Calculated properties

Task: estimate the HSE06 result for Sc4PdGa3 [P4/mmm].
Answer: N(E) within ~0.2 eV of E_F 0.315 states/eV per atom